First-principles data

* gas-phase reaction of copper N,N'-dimethylacetamidinate, Cu(Me-amd), with NH2 to form Cu(CH3NC(CH2)NCH3) and NH3, Me-amd: N,N'-dimethylacetamidinate: PW6B95-D3(BJ)//ωB97X-D3(BJ) (remark: the same calculation in ωB97M-V missed its lab check on activation energies) enthalpy barrier at 298 K with respect to the free reactants on the doublet potential energy surface -17.7 kJ/mol
* protolytic cleavage of a ligand from ReCl5 by (CH3)3CNH2 yielding Re((CH3)3CNH)Cl4 and HCl in the gas phase: ωB97X-D3(BJ) d(Re–N) of the new bond in the first product 1.84 Å, first-product Mayer bond order for the newly created Re–N bond 1.45, Hirshfeld charge of Re in the first product 0.49 e, interatomic distance R(H-Cl) of the newly created bond in the second product 1.28 Å, Mayer bond index for the H-Cl bond formed in the second product 0.99
* Si2Cl6 adsorbed on bare wurtzite-phase ZnO(10-10), molecular adsorption, coverage 0.75 nm⁻²: r2SCAN+rVV10 (remark: at best metastable, as a reacted form is lower in r2SCAN+rVV10) total Bader charge summed over the adsorbate atoms, net of nuclear charge 0.19 e, adsorption-induced vacuum level shift 0.15 eV
* Al3Ir (P6_3/mmc), isolated [0001] wire in vacuum, 0.98 nm in diameter,, 38 atoms per unit cell, composition Al28Ir10, T = 300 K, transport along the wire axis: PBEsol + non-self-consistent spin-orbit coupling on rescaled r2SCAN geometries (remark: not checked against measurements; partly reconstructed from the ideal cut; run without spin, though it may be magnetic) ballistic conductance G_b with E_F shifted by -0.2 eV 3.37 G₀, ballistic conductance G_b with E_F shifted by -0.1 eV 4.38 G₀, ballistic conductance G_b with E_F shifted by +0.1 eV 3.80 G₀, ballistic conductance G_b with E_F shifted by +0.2 eV 4.26 G₀
* V_Si near the SiO2/Si0.5Ge0.5(001) interface (Si0.5Ge0.5 pseudomorphic to Si), 4.9 Å from interface 1 on the Si0.5Ge0.5 side, at a site with 2 Ge and 2 Si nearest neighbours: HSE (remark: one site in one model; the defect moves or rebonds away from this site; this method missed its lab check) isotropic HFCC (73Ge) of the atom with the largest spin population, charge state -3 -274.3 MHz
* intermediate in the gas-phase ligand-exchange reaction VOCl3 + Al(C2H5)3 → VO(C2H5)Cl2 + Al(C2H5)2Cl, S = 0, has the new V–C bond and the V–Cl bond to be cleaved, lacks the other reacting bonds: ωB97X-D3(BJ) d(V–Cl) for the bond broken by the reaction 2.22 Å, bond order (Mayer) of the V–Cl bond broken on going from reactants to products 1.06, d(Al–C) for the bond broken by the reaction 2.60 Å, bond order (Mayer) of the Al–C bond broken on going from reactants to products 0.18, r(V–C) for the bond made in the reaction 2.13 Å, V-C Mayer bond order (bond formed by the reaction) 0.96
* reaction Ni(Me-amd)2* → Ni(CH3NC(CH3)NCH2)(Me-amd)* + H* on Ni/Si-terminated NiSi(111) precovered with 2.6 Si per nm², 1.54 nm² cell, Me-amd: N,N'-dimethylacetamidinate: harmonic transition-state theory on RPBE//rev-vdW-DF2 (remark: the saddle has no imaginary mode on a rigid slab; DFT didn't follow the whole path; may be too fast, as any rise to the separated fragments isn't counted) reactive sticking coefficient at 300 °C (log10) -14.9
* monoclinic (P21/c) ZrO2 with Sr on 6.25% of the cation sites and compensating vacancies on 3.12% of the O sites, clamped to the polar phase's (001) plane at +2% biaxial strain, in its own lowest orientation, one quasi-random Zr30Sr2O62 cell: r2SCAN+rVV10 (remark: not checked against measurements; the monoclinic phase is strongly distorted) relative energy with respect to the ferroelectric Pca2_1 film -28.1 meV per formula unit
* BN (F-43m), N on B's site, net spin 0 μB at charge 0 and 1 μB at charge -1: r²SCAN (remark: this method missed its lab check) charge-state transition level (0/-) referenced to the VBM 3.97 eV, charge-state transition level (0/-) under the CBM 1.03 eV
* hydroxylated m-HfO2(-111) (2.3 terminal OH and 2.3 μ-OH per nm²), band of the antisymmetric Si-C stretch of CH3 bonded to Si (mixed with the rock of CH3 bonded to Si; 2 modes per cell) at the reacting site after the step O-H* + SiMe3(NMe2) → O-SiMe3* + HNMe2, cell area 1.3 nm²: rev-vdW-DF2 (remark: such values missed their lab check in r2SCAN+rVV10; the product may have lower forms) harmonic freq. (intensity-weighted avg.) 667 cm-1
* NiAl (Pm-3m), tensile axis ∥ [210], all other σ_ij = 0: RPBE tensile Cauchy stress σ at a strain of 1% 1.29 GPa, tensile Cauchy stress σ at a strain of 2.5% 2.93 GPa, tensile Cauchy stress σ at a strain of 5% 5.14 GPa, tensile Cauchy stress σ at a strain of 7.5% 6.88 GPa, tensile Cauchy stress σ at a strain of 10% 8.27 GPa, tensile Cauchy stress σ at a strain of 12.5% 9.46 GPa
* zinc-blende GaAs (F-43m), Se on As's site next to interstitial H, charge 0: r²SCAN (remark: such values missed their lab check; one k-point can split like atoms by about 0.3 eV) mean initial-state As 3d binding energy shift of 3 atoms at 2.5 Å from the defect centre, relative to the pristine crystal -0.14 eV, initial-state ΔE_B(As 3d) w.r.t. perfect crystal (avg. of 3 atoms at r = 4.7 Å from defect center, lower-valued of 2 site types at this r) -0.08 eV, As 3d BE(defective) − BE(pristine), initial state only, single atom, higher-valued of 2 kinds of site at 4.7 Å from the defect centre 0.06 eV
* dimerized Si0.5Ge0.5(100) (2×1) precovered with one H per dimer atom and loaded with an additional 3.3 HF per nm², recoil ejection of SiHF from the surface, SiHF with 2 Si-Ge bonds to the surface given 5.479 eV of translational energy straight out along the normal, its Si starting 3.13 Å under the highest atom, single run in a 1.22 nm² cell at 0 K: r2SCAN molecular dynamics ΔE_pot at 212.54 fs 4.07 eV, ΔE_pot at 275.54 fs 4.30 eV, ΔE_pot at 340.04 fs 4.39 eV
* Zn2SnO4 (P4122) with Sb on 6.25% of the Zn sites (1.5×10²¹ cm⁻³), periodic array of neutral dopants, site beside 4 O, at the undoped r2SCAN lattice, site symmetry 2, no spin-orbit coupling: HSE06 on r2SCAN geometries (remark: this method missed its lab check) electron optical mass parallel to c for the rigid-band host at equal carrier concentration 0.449 m_e, optical effective mass perpendicular to the c axis (undoped host, rigid bands, same electron concentration) 0.457 m_e
* SiH4* + F* → SiH3* + HF* on Si-terminated C54-TiSi2(111) at a precoverage of 15.4 F/nm², surface cell area 1.36 nm²: harmonic transition-state theory on RPBE//rev-vdW-DF2 (remark: the surface itself rearranges; the layer rearranges into a lower form than its reference; the layer has a lower arrangement that the search missed; may include a further rebuilding of the surface; the products may have a lower form, or attract; a lower path may have been missed; may be too fast, as any rise to the separated fragments isn't counted) log10(k_rev/s⁻¹) at 300 °C, per site at unit coverages 12.4
* a shorted capacitor of tetragonal (P4mm) PbZr0.5Ti0.5O3 (001) between TiN(001) electrodes, 16 cation planes thick, ending in (Zr,Ti)O2 below and PbO above, ordered alloy, rock-salt TiN strained to fit the film, abrupt single-domain model, polarized away from the top interface: HSE06 band edges on the r2SCAN+rVV10 line-up (remark: this method missed its lab check; the electrode is strained by up to 5.5%; sensitive to spin; carriers spilled into the film in r2SCAN+rVV10, so barriers and fields reflect a pinned band edge, not the interface; electrons in the film probably pin an interface's barrier) n-type Schottky barrier with polarisation pointing away from the interface 0.32 eV, E_C − E_F at the interface that the polarisation points towards 0.01 eV, hole SBH at the interface on the tail side of the polarization vector 3.21 eV, hole barrier Φ_h at the interface with positive bound polarization charge 3.52 eV